Calculated properties

## VRhPdCu [P4mm]
r²SCAN with spin–orbit coupling results
orbital moments (spins along c, Rh): 0.023 μB
orbital moments (spins along a, V): -0.004 μB
orbital moments (spins along a, Rh): 0.018 μB

## quartz-type germanium(IV) oxide, H<sub>i</sub>-P<sub>Ge</sub>
HSE06 results
remark: the host may rearrange around P_Ge–H_i(0); the host may rearrange around P_Ge(-1); the host may rearrange around H_i(-1)
binding energy (positive if they attract) (Fermi level at the conduction band's bottom): 0.63 eV

## Mg<sub>6</sub>CdZnO<sub>8</sub> [#123], point defect Li<sub>Cd</sub>, defect formation energy minimized over growth conditions
r²SCAN with HSE06 band edges results
remark: Its formation energy is below zero at every Fermi level, so either the crystal takes up this defect in bulk, or a competing phase that would limit it isn't listed
formation energy with Fermi level at valence band top (charge 0): -0.46 eV
formation energy with Fermi level at valence band top (charge -1): -0.42 eV

## KNaBiCl<sub>6</sub> [#149]
r²SCAN+rVV10 shifted to the HSE06 gap results
refractive index at long wavelengths: 1.97
electronic permittivity: 3.88
refractive index at 589 nm: 1.94
birefringence at long wavelengths: 0.065
birefringence at 589 nm: 0.365
onset of direct absorption at 1 per μm: 0.94 eV

## film of GaSb (100) on InAs (100), fit 3
r²SCAN+rVV10 results
work of separation: 1.73 J/m²
interface dipole: 0.02 eV

## CsAuSiSe<sub>3</sub> [#12], 197Au Mössbauer spectroscopy
r²SCAN+rVV10 results
quadrupole splitting (Au): -5.56 mm/s
field gradient Vzz (Au): -52.3 ×10²¹ V/m²
field gradient's asymmetry (Au): 0.06

## KBrCl [C2/m]
r²SCAN+rVV10 shifted to the HSE06 gap results
efficiency of an ideal solar cell 0.5 μm thick by direct absorption: 0.4 %

## V<sub>8</sub>CrMn<sub>2</sub> [#12]
r²SCAN with spin–orbit coupling results
orbital moments (spins along b, Mn): 0.008 μB
orbital moments (spins along [−0.11 0 1], Mn): 0.009 μB

## Hf<sub>3</sub>Mn<sub>2</sub>Fe [#123]
r²SCAN with spin–orbit coupling results
magnetic anisotropy constant: 5.20 MJ/m³
magnetic anisotropy energy: 1.1 meV per magnetic atom

## CoPdPtAu [#99]
r2SCAN results
mean Bader basin volume (Co): 10.1 Å³
mean Bader basin volume (Pd): 15.4 Å³
mean Bader basin volume (Pt): 16.9 Å³
mean Bader basin volume (Au): 17.0 Å³

## ordered Hf<sub>0.25</sub>Ti<sub>0.75</sub>O<sub>2</sub> [#2], point defect Ti<sub>Hf</sub>, defect formation energy minimized over growth conditions
r²SCAN with HSE06 band edges results
formation energy with Fermi level at valence band top (charge 0): 0.00 eV

## FePt4ZnGa2 [P4/mmm]
r2SCAN results
field gradient Vzz (Pt): -12.8 ×10²¹ V/m²
field gradient's asymmetry (Pt): 0.34

## ordered InAs<sub>0.5</sub>P<sub>0.5</sub> [#122], point defect As<sub>i</sub>
HSE06 results
transition level above valence band (+1/0): 0.91 eV
transition level below conduction band (+1/0): 0.00 eV

## a-Sc<sub>0.8</sub>Mg<sub>0.2</sub>O<sub>1.4</sub>/GaN interface
r2SCAN results
remark: a learned potential made the glass
insulator density: 3.576 g/cm³
insulator's optical permittivity: 3.967

## Ag<sub>2</sub>Ga<sub>2</sub>Te<sub>3</sub>Se [#5]
r²SCAN+rVV10 results
rms displacement at 298 K (Ag, a): 0.176 Å
rms displacement at 298 K (Ag, b): 0.170 Å
rms displacement at 298 K (Ag, c): 0.179 Å
rms displacement at 298 K (Ga, a): 0.117 Å
rms displacement at 298 K (Ga, b): 0.123 Å
rms displacement at 298 K (Ga, c): 0.123 Å

## N-diniobium pentoxide, point defect Vac<sub>O</sub>, site multiplicity 4, Wyckoff letter i, coordinates 0.3, 0, 0.78
r²SCAN with HSE06 band edges results
remark: further charges may be stable; By its imaginary polar vibration the perfect crystal would distort at 0 K, and these numbers are for the undistorted form
classical barrier to nonradiative capture (hole capture at charge +1): 0.55 eV

## Sr<sub>2</sub>AuSn [#123], 197Au Mössbauer spectroscopy
r2SCAN results
quadrupole splitting (Au): 0.74 mm/s
field gradient Vzz (Au): 7.01 ×10²¹ V/m²
field gradient's asymmetry (Au): 0.00

## C<sub>10</sub>H<sub>8</sub>HgI<sub>2</sub>N<sub>2</sub>S<sub>2</sub> [#15]
r²SCAN+rVV10 results
field gradient's asymmetry (N): 0.19
field gradient Vzz (Hg): -26.9 ×10²¹ V/m²
field gradient's asymmetry (Hg): 0.11

## Ba5RhIn [C2/c]
r2SCAN results
field gradient Vzz (Rh): -3.22 ×10²¹ V/m²
field gradient's asymmetry (Rh): 0.99
field gradient Vzz (In): 3.09 ×10²¹ V/m²
field gradient's asymmetry (In): 0.45
quadrupole coupling size (In): 57.7 MHz
highest NQR line (In): 9.46 MHz

## K<sub>5</sub>AuBr<sub>4</sub> [#12]
r²SCAN+rVV10 results
field gradient Vzz (Au): -0.68 ×10²¹ V/m²
field gradient's asymmetry (Au): 0.67
quadrupole coupling size (Au): 8.99 MHz
highest NQR line (Au): 4.82 MHz

## Ca3Au2Ga9 [Immm]
r2SCAN results
field gradient Vzz (Au): -7.02 ×10²¹ V/m²
field gradient's asymmetry (Au): 0.46
quadrupole coupling size (Au): 92.8 MHz
highest NQR line (Au): 48.0 MHz

## Sr<sub>3</sub>Co(CN)<sub>3</sub> [#176], absolute temperature 300 K
r2SCAN results
median speed (heat carriers along the worst direction): 1.8 km/s
median lifetime (heat carriers along the worst direction): 10 ps

## LaYNi<sub>10</sub> [#47]
r²SCAN with spin–orbit coupling results
magnetic anisotropy constant: 0.14 MJ/m³
magnetic anisotropy energy: 0.014 meV per magnetic atom
magnetic anisotropy field: 1.3 T
magnetic hardness parameter: 1.57

## CrSeBr [Pmmn]
r²SCAN+rVV10 shifted to the HSE06 gap results
direct absorption at 589 nm: 11 per μm